Simulation summary

DLPNO-CCSD(T)/CBS//B3LYP-D4 plus ωB97M-V/SMD solvation gives Si-C bond rupture in the SiF3-CH2F model cluster by OH⁻(aq), representing a pristine or plasma-processed low-k film (3 additional explicit water molecules, 1 M etchant, associative mechanism) (remark: this method missed its lab check) a Gibbs energy of the reactant complex relative to the separated reactants (25 °C) of 30.5 kJ/mol, a Gibbs energy of the intermediate relative to the separated reactants (adduct, 25 °C) of -79.8 kJ/mol, a Gibbs energy of the second transition state relative to the separated reactants (Si-O forms, Si-C breaks and H transfer, 25 °C) of 65.8 kJ/mol and a Gibbs energy of the product complex relative to the separated reactants (25 °C) of -186.8 kJ/mol.

DFT-LDA gives rocksalt CaO with 2 Ca replaced by Zn in a supercell of 16 formula units (one quasi-random cell, stress-free, space group Fmmm, pseudocubic axes a ≤ b ≤ c) (remark: the same calculation in PBEsol on the r2SCAN+rVV10 structure missed its lab check) an optical permittivity along a of 4.05, an optical permittivity along b of 4.05 and an optical permittivity along c of 4.05.

HSE gives an adatom of Al on free-standing puckered monolayer SnS (remark: such sites, shapes and spins missed their lab check) a height of the Al atom above the sheet's outer atomic plane (charge -2) of 1.18 Å and a Bader charge of the Al atom (charge -2) of 0.70 e.

HSE predicts that a Si dangling-bond defect (nearest neighbors: two O, one Si) near the Si0.75Ge0.25(110)/SiO2 interface with the Si0.75Ge0.25 epitaxially strained to Si (1.4 Å into the amorphous SiO2 from interface 1, total charge 0, reaction: Si-H + HCl → Si-Cl + H2) (remark: one path at one site in one model; the products have a lower arrangement; not checked against measurements) has a reverse barrier of 1.62 eV and a reaction energy (final less initial state) of -0.29 eV.

PW6B95-D3(BJ)//ωB97X-D3(BJ) (ωB97X-V for some structures) predicts that the gas-phase oxidative addition Ru(cymene) + HF → RuH(cymene)F (cymene: p-cymene) (remark: the same calculation in ωB97M-V missed its lab check on activation energies) has an activation enthalpy at 298 K (from separated reactants, triplet path) of 26.0 kJ/mol.

BEEF-vdW on rev-vdW-DF2 geometries predicts that an ordered monolayer of the sulfonic acid C18H38O3S (R-SO3H → RSO3* + H*, R = octadecyl, H* on a surface anion) on ZrO2(001) (monoclinic, clean surface) (3.73 × 10¹⁴ molecules/cm², 1 per cell) (remark: this kind of calculation missed its lab check; such changes were mostly too negative; the surface may rebuild to a lower form) has a change in work function on coating (the step in the vacuum level, with no band bending) of -0.85 eV.

HSE06-D3(BJ) on r²SCAN+rVV10 geometries predicts that atomic chlorine (one atom) on freestanding 1L 1H-WSe2 with one vacancy in the top Se sublayer (at the transition state for permeation) (remark: bonds of the sheet break open) has a net spin moment of 1 μB and a calculated gap between the filled and empty levels at Γ (in a periodic sheet of 80 atoms) of 0.91 eV.

r²SCAN on r²SCAN+rVV10 geometries predicts that a V atom (in C6H18N3V; bonded to 3 N, and to Si of the surface) of the adsorbed product of the step Si-H* + V(NMe2)4 → Si-V(NMe2)3* + HNMe2 on silicon (100) surface in the 2×1 reconstruction with one hydrogen atom bonded to each dimer atom (adsorbate coverage of 0.85 per nm²) (remark: the product may have lower forms) has a Bader charge of V (ground state) of 1.65 e, a Bader charge of V (with the core hole, counting its charge) of 1.33 e, a local spin moment of V (ground state) of 1.11 μB, a local spin moment of V (with the core hole) of 1.84 μB and an adsorbate's gain of Bader electrons with the core hole (which overstates the charge transfer) of 0.52.

r²SCAN+rVV10 gives rutile TiO2 with 1 Ti replaced by Bi and 1 O by F in a supercell of 16 formula units (energetically lowest arrangement found, zero-stress geometry, Fmm2 (No. 42)) (remark: not checked against measurements; the rutile cell can't hold a distortion that may lower it) a mean bond length of Ti of 1.947 Å, a shortest bond of Ti of 1.827 Å, an effective coordination number of Ti of 5.7, a largest displacement of Ti from its ideal site of 0.17 Å, a mean bond length of Bi of 2.245 Å and a shortest bond of Bi of 2.240 Å.

transition-state theory on r²SCAN+rVV10 predicts that the reaction Si-O + HBr → Si-Br + H-O of one molecule with one Si-O bond in carbon-doped oxide (SiCOH) with one CH3 for every three Si (amorphous Si30C10O55H30 model) (attack on the Si of an SiO4 unit at one 1.62 Å bond chosen for a low saddle point, leaving O shared by 2 Si with a bridging angle of 122°) (remark: not checked against measurements; the glass is a bond-switching model; may be several orders of magnitude too high; rough, as the saddle's unstable mode wasn't resolved; the attacked bond doesn't fully break; no tunnelling or back reaction) has a log10 of the rate constant in s⁻¹ (once the molecule is beside the bond, 25 °C) of -7.3 and a log10 of the rate per bond in s⁻¹ (in equilibrium with the gas at 1 bar, 25 °C) of -7.7.

r²SCAN on HSE06 geometries gives the aluminum–titanium complex (Al_Mg–Ti_Mg) in rock-salt magnesia (charge +1, spin 1, about C2v symmetry, nucleus: O with 1 Al at 1.96 Å and 5 Mg at 2.10 to 2.25 Å, 4.59 Å from the atom with the most spin, mean of 2 alike) a quadrupole coupling eQVzz/h of ¹⁷O of -1.60 MHz and a net spin on the atom (in its Voronoi cell) of 0.001 electrons.

harmonic transition-state theory on RPBE//rev-vdW-DF2 predicts that the reaction MoH2Cp2* + H* → MoH2(Cp)* + CpH* on Si-terminated Mo5Si3(110) (remark: the path may rise further; only an estimate, as no saddle converged) has a log10 of the forward rate constant in s⁻¹ (200 °C, per site at unit coverages) of 2.8, a log10 of the forward rate constant in s⁻¹ (300 °C, per site at unit coverages) of 4.8, a log10 of the forward rate constant in s⁻¹ (400 °C, per site at unit coverages) of 6.2 and a log10 of the backward rate constant in s⁻¹ (300 °C, per site at unit coverages) of -9.3.

transition-state theory on RPBE//r²SCAN+rVV10 gives the etch step *OH + *OH → *O + H2O(g) (H2O forming from OH and a neighbouring OH; once the site has reacted with 2 HCl) on clean rutile SnO2(110) surface (in-plane cell area of 1.29 nm²) (remark: not checked against measurements; sensitive to the slab's thickness; the initial surface may have a lower form; the products lie above the transition state) a log10 of the rate constant of crossing the barrier in s⁻¹ (25 °C) of -19.8, a log10 of the rate constant of crossing the barrier in s⁻¹ (250 °C) of -5.5 and a log10 of the rate constant of crossing the barrier in s⁻¹ (600 °C) of 2.1.

optB88-vdW//rev-vdW-DF2 gives the reaction Rh(acac)(cod)* → Rh(cod)* + acac* on Rh(111) precovered with 2.5 CH3 per nm² (1.57 nm² cell, acac: acetylacetonate, cod: 1,5-cyclooctadiene) (remark: the same calculation in rev-vdW-DF2 missed its lab check on clean surfaces' barriers; the layer rearranges into a higher form than its reference, and a lower one may exist; the search may have missed a lower arrangement of the layer; any barrier to entering the layer is left out; DFT didn't follow the whole path) an energy of the transition state relative to the gas-phase reactant of -2.59 eV.

r²SCAN+rVV10//rev-vdW-DF2 gives AlH3(N(CH3)3) adsorbed on Al/Cu-terminated η2-CuAl(001) (axes b < c < a) (remark: the same calculation in rev-vdW-DF2 missed its lab check) an adsorption energy (negative if bound) of -2.48 eV and a formation energy (against Al(s), CH4(g), NH3(g) and H2(g)) of 0.45 eV.

r²SCAN+rVV10 gives a CuInP2S6-type monolayer of CuBiP2Se6 (in a form with no polar shift, on the polar form's lattice) (remark: not checked against measurements) an energy relative to the polar form of 108.17 meV per 10-atom cell.

HSE gives a palladium dopant on a gallium site (Pd_Ga) in CuAu-ordered Ga0.5Al0.5As (chemically ordered alloy) a zero phonon line (electron capture at charge 0) of 1.18 eV, a relaxation energy (electron capture at charge 0) of 0.13 eV, a mean phonon energy (electron capture at charge 0) of 30 meV, a lower bound on the Huang Rhys factor (electron capture at charge 0) of 4.2, a classical barrier to nonradiative capture (electron capture at charge 0) of 2.19 eV and an emission peak if radiative (electron capture at charge 0) of 1.05 eV.

transition-state theory on HSE06-D3(BJ)//r²SCAN+rVV10 with a ωB97M-V cluster correction predicts that the reaction O-H* + AlMe3 → O-AlMe2* + CH4 (first ligand exchange) on β-Si3N4(0001) (OH: 6.0/nm², NH: 6.0/nm²) (simulation cell of area 1.50 nm²) (remark: r2SCAN+rVV10 missed its lab check on barriers) has a log10 of the rate of crossing the barrier in s⁻¹ (from the gas at 1 Torr, per free site, 200 °C) of 4.7, a log10 of the rate of crossing the barrier in s⁻¹ (from the gas at 1 Torr, per free site, 300 °C) of 3.9, a log10 of the rate of crossing the barrier in s⁻¹ (from the gas at 1 Torr, per free site, 400 °C) of 3.4, a log10 of the rate constant of crossing the barrier in s⁻¹ (from the adsorbed state, 100 °C) of 3.4, a log10 of the rate constant of crossing the barrier in s⁻¹ (from the adsorbed state, 200 °C) of 5.4 and a log10 of the rate constant of crossing the barrier in s⁻¹ (from the adsorbed state, 300 °C) of 6.7.

harmonic transition-state theory on rev-vdW-DF2 gives the reaction CH3OH* → CH3O* + H* on Ir(111) precovered with 1.9 (EtCp) per nm² (1.61 nm² cell) (remark: this method missed its lab check on clean surfaces' barriers; any barrier to entering the layer is left out) a log10 of the reaction probability per collision from the gas (300 °C, if the layer doesn't block it) of -3.4.

HSE06 on r²SCAN geometries predicts that an Mo atom dissolved interstitially in amorphous Ge2As3Se5 (charge state +3, E_F at midgap, averaged over the lowest-energy site of each cell) (remark: not checked against measurements; a learned potential made the glass; the guest binds to a flaw of the glass in some cells) has a solution energy (against a free Mo atom) of -3.53 eV.

HISS gives O vacancy with added H near the amorphous ZrO2/amorphous Al2O3 interface (within non-crystalline Al2O3, 1.9 Å from interface no. 1) (remark: one site in one model; shallow levels aren't counted; the passivant doesn't stay bonded at the defect; includes a wider rearrangement of the stack) a stable charge with the Fermi level at the VBM of amorphous ZrO2 of 3 e and a stable charge with the Fermi level at the CBM of amorphous ZrO2 of 1 e.

HSE gives the indium–nitrogen complex (In_Zn–N_O) in zincite (zinc(II) oxide) (lowest-energy structure taken separately for each charge) (remark: not checked against measurements) a change in formation energy at a hydrostatic volume change of -1.5% (charge 0) of 105 meV, a change in formation energy at a hydrostatic volume change of +1.5% (charge 0) of -101 meV, a change in formation energy at -2% biaxial strain in the (001) plane (charge 0) of 161 meV, a change in formation energy at +2% biaxial strain in the (001) plane (charge 0) of -157 meV, a change in formation energy at -1% strain under uniaxial stress along [100] in the most favourable orientation (charge 0) of 22 meV and a change in formation energy at +1% strain under uniaxial stress along [100] in the most favourable orientation (charge 0) of -22 meV.

r²SCAN predicts that S diffusion along the coincidence interface of Cu(111) with bcc Ta(110) (matched at 14:10 surface cells, rotated by 10.2°, Ta strained by 3.1% and -2.7%) (remark: this method missed its lab check; an idealized interface) has a migration barrier of the pair of substitutional S and a vacancy on Cu sites (along [-101]) of 1.69 eV, a migration barrier of the pair of substitutional S and a vacancy on Cu sites (along [1-21]) of 1.69 eV, a migration barrier of the S interstitial or interstitialcy (along [-101]) of 1.88 eV and a migration barrier of the S interstitial or interstitialcy (along [1-21]) of 1.88 eV.

PBE0-D3(BJ)/SMD//B3LYP-D4 gives the SiH3-H + ClO⁻ reaction (Si–H oxidation in water) (microsolvated by 3 additional waters, etchant at 1 mol L⁻¹, alternative to the lowest-energy path found, oxidation in a single step) (remark: this method missed its lab check; only the oxidant's O transfer was searched, and its Cl transfer may be much faster) a Gibbs energy barrier at 25 °C (largest rise from the reactants or any minimum reached first) of 78.8 kJ/mol.

HSE gives N on O's site near the interface of SiO2 on Si(001) (0.3 Å into the Si from interface 2, at a site bonded to 2 Si) (remark: one site in one model) a net spin moment (charge state -1) of 0.00 μB, a length of the N atom's shortest bond, to Si (charge state -1) of 1.634 Å and an intrinsic atomic orbital (IAO) charge of the N atom (charge state -1) of -1.16 e.

HSE06 ΔSCF on r²SCAN+rVV10 geometries gives a Ta atom (bonded to 4 N, and to O of the surface) of intact adsorbed Ta(NtBu)(NEt2)3 on Al2O3 (amorphous, 7.2 surface OH per nm²) (adsorbate coverage of 0.45 per nm²) (remark: not checked against measurements; one small patch, and a learned potential made the glass; the surface is metastable, as it has a lower form; at best metastable, as a reacted form is lower; less sure for a transition metal in a compound) a core-level Ta 4f7/2 binding-energy shift (relative to Ta bonded to 4 N in gaseous Ta(NtBu)(NEt2)3) of -0.03 eV.

HSE06 on r²SCAN+rVV10 geometries gives wurtzite Zn0.67Mg0.33O with La on 8.33% of the cation sites and compensating vacancies on 4.17% of the cation sites (stress-free, one quasi-random Zn26Mg16La4O48 cell, lowest unconstrained path found for polarization reversal in 48 formula units) a calculated band gap (at the transition state) of 3.40 eV.

r²SCAN gives an In atom (bonded to 5 O; to 6 O without the defect; 2.59 Å from the defect) at an O vacancy holding one H (charge +1; as H on metal; the missing O was bonded to 3 In and 1 Zn; nearest metals In at 2.0 Å, In at 2.1 Å, Zn at 2.5 Å, In at 2.6 Å and Zn at 3.2 Å) in amorphous In-Ga-Zn-O (In:Ga:Zn = 2:1:3) (remark: not checked against measurements; a learned potential made the glass; without the cell's charged background, about 0.2 eV higher per unit of positive charge; with the core hole its sign may differ) an initial-state In 1s binding-energy shift (relative to its element's mean in the defect-free film) of 0.43 eV and an initial-state In 1s binding-energy shift (relative to the same atom without the defect) of 0.33 eV.

rev-vdW-DF2 predicts that the transition state for diffusion of F into the Al-terminated θ-CuAl2(001) surface (F loading 9.6 atoms/nm² (7 per cell), one atom—the most weakly bound—between its preferred sites ≤ 2.15 Å and 2.15–5 Å deep, rest of the layer on the surface) (remark: the layer reconstructs the surface, and other reconstructions may be lower; a whole plane shifted sideways, so it may depend on the slab's size; the saddle leads to a state with a displaced host atom) has a largest displacement of a host atom (in the cell, from all its F atoms together) of 2.62 Å and a strain energy of the host lattice (in the cell, from all its F atoms together) of 3.92 eV.

r²SCAN predicts that a zinc-for-boron substitution in BN (boron nitride) in F$\bar{4}$3m (spin magnetic moments of 2 and 1 μB in charge states +1 and 0, respectively) (remark: one charge would lose its carrier to a band; depends on the cell's size; this method missed its lab check) has a transition level above valence band (+1/0) of -0.02 eV and a transition level below conduction band (+1/0) of 5.01 eV.

r²SCAN predicts that a beryllium dopant on a boron site (Be_B) in cubic boron arsenide (q = -1) (remark: such values missed their lab check; one k-point can split like atoms by about 0.3 eV) has an initial-state As 3d binding-energy shift from the perfect crystal (mean over 4 atoms 2.1 Å from the defect's centre) of -1.08 eV.

HSE predicts that an O atom (bonded to 3 Hf at 2.03 to 2.14 Å; 2.7 Å from the defect's centre; 4.0 Å into the amorphous HfO2 from the interface) at interstitial O (charge -2; 2.7 Å into the amorphous HfO2 from the interface) in a stack of amorphous HfO2 on amorphous In3GaZn2O8 (remark: one small model of the interface; includes a wider rearrangement of the stack; atoms move off their sites) has an intrinsic-atomic-orbital (IAO) charge of O (ground state) of -0.77 e.